{"formula": "monoclinic ordered Na₀.₅Li₀.₅VSe₀.₂₅S₁.₇₅", "sg": "Cm", "xc": "r²SCAN+D3(BJ)", "remark": "doubtful: it includes the strain energy of another functional's geometry", "enthalpy of mixing ΔH_mix from the P3̄m1 end members NaLiV₂S₄ and NaLiV₂Se₄ [meV/atom]": 4.627}